Simulation summary

Within r2SCAN, the barium lanthanum iron oxide BaLaFe2O6 (Fm-3m) (remark: doubtful: the cell and its end members may not have kept one structure) is found to have an energy of mixing from BaFeO3 and LaFeO3 in the Pm-3m structure of -38.74 meV/atom.